Computed values

Q: What does DFT (r2SCAN) give for recoil-free γ-ray resonance absorption by antimony-121 in La2LuO7Sb (Imma)?
A: The Sb Mössbauer shift δ (w.r.t. InSb) is 7.93 mm/s, the quadrupole coupling eQV_zz at the Sb site is -4.96 mm/s, the Vzz at the Sb nucleus is 11.3 ×10²¹ V/m² and the electric field gradient asymmetry η at the antimony nucleus is 0.30.

Q: What does r2SCAN+rVV10 give for recoil-free γ-ray resonance absorption by antimony-121 in ordered Ba3SbI1.5Cl0.5 (C2/m)?
A: The Sb Mössbauer shift δ (w.r.t. InSb) is 1.09 mm/s, the quadrupole coupling eQV_zz at the Sb site is 1.50 mm/s, the Vzz at the Sb nucleus is -3.42 ×10²¹ V/m² and the electric field gradient asymmetry η at the antimony nucleus is 0.60.

Task: estimate the DFT (r2SCAN) result for recoil-free γ-ray resonance absorption by antimony-121 in Ag5S4Sb (Cmc21).
Answer: Sb Mössbauer shift δ (w.r.t. InSb) -3.64 mm/s, quadrupole coupling eQV_zz at the Sb site 11.24 mm/s, Vzz at the Sb nucleus -25.6 ×10²¹ V/m² and electric field gradient asymmetry η at the antimony nucleus 0.11

Q: What does r2SCAN+rVV10 give for recoil-free γ-ray resonance absorption by antimony-121 in Br3Ca2EuSb (P4/mmm)?
A: The Sb Mössbauer shift δ (w.r.t. InSb) is 1.72 mm/s, the quadrupole coupling eQV_zz at the Sb site is 1.64 mm/s, the Vzz at the Sb nucleus is -3.75 ×10²¹ V/m² and the electric field gradient asymmetry η at the antimony nucleus is 0.00.

Q: What does DFT (r2SCAN) give for the 121Sb Mössbauer spectrum of NiPtSbO6 (P42nm)?
A: The Sb Mössbauer shift δ (w.r.t. InSb) is 7.17 mm/s, the quadrupole coupling eQV_zz at the Sb site is -2.45 mm/s, the Vzz at the Sb nucleus is 5.59 ×10²¹ V/m² and the electric field gradient asymmetry η at the antimony nucleus is 0.39.

Q: What does DFT (r2SCAN) give for recoil-free γ-ray resonance absorption by antimony-121 in TaNb6Sb (tantalum niobium antimonide) (Amm2)?
A: The Sb Mössbauer shift δ (w.r.t. InSb) is 2.92 mm/s, the quadrupole coupling eQV_zz at the Sb site is 2.97 mm/s, the Vzz at the Sb nucleus is -6.78 ×10²¹ V/m² and the electric field gradient asymmetry η at the antimony nucleus is 0.27.

Task: estimate the DFT (r2SCAN) result for recoil-free γ-ray resonance absorption by antimony-121 in F13KSb4 (I-4).
Answer: Sb Mössbauer shift δ (w.r.t. InSb) -6.87 mm/s, quadrupole coupling eQV_zz at the Sb site 16.05 mm/s, Vzz at the Sb nucleus -36.6 ×10²¹ V/m² and electric field gradient asymmetry η at the antimony nucleus 0.11

Task: estimate the DFT (r2SCAN) result for recoil-free γ-ray resonance absorption by antimony-121 in CaO6PtSb (P-31c).
Answer: Sb Mössbauer shift δ (w.r.t. InSb) 6.80 mm/s, quadrupole coupling eQV_zz at the Sb site -3.26 mm/s, Vzz at the Sb nucleus 7.42 ×10²¹ V/m² and electric field gradient asymmetry η at the antimony nucleus 0.00

Task: estimate the r2SCAN+rVV10 result for recoil-free γ-ray resonance absorption by antimony-121 in BiSbSe2Y4 (P2/m).
Answer: Sb Mössbauer shift δ (w.r.t. InSb) 1.69 mm/s, quadrupole coupling eQV_zz at the Sb site -1.03 mm/s, Vzz at the Sb nucleus 2.34 ×10²¹ V/m² and electric field gradient asymmetry η at the antimony nucleus 0.04

Q: What does DFT (r2SCAN) give for recoil-free γ-ray resonance absorption by antimony-121 in ZrTi2Sb (zirconium titanium antimonide) (Cmcm)?
A: The Sb Mössbauer shift δ (w.r.t. InSb) is 2.35 mm/s, the quadrupole coupling eQV_zz at the Sb site is -0.64 mm/s, the Vzz at the Sb nucleus is 1.45 ×10²¹ V/m² and the electric field gradient asymmetry η at the antimony nucleus is 0.03.

Q: What does DFT (r2SCAN) give for the 121Sb Mössbauer spectrum of Ti4VSiSb2 (I4/mcm)?
A: The Sb Mössbauer shift δ (w.r.t. InSb) is 2.38 mm/s, the quadrupole coupling eQV_zz at the Sb site is -4.91 mm/s and the Vzz at the Sb nucleus is 11.2 ×10²¹ V/m².

Task: estimate the DFT (r2SCAN) result for recoil-free γ-ray resonance absorption by antimony-121 in FeCuSb (iron copper antimonide) (P4/nmm).
Answer: Sb Mössbauer shift δ (w.r.t. InSb) 0.26 mm/s, quadrupole coupling eQV_zz at the Sb site 4.34 mm/s, Vzz at the Sb nucleus -9.91 ×10²¹ V/m² and electric field gradient asymmetry η at the antimony nucleus 0.00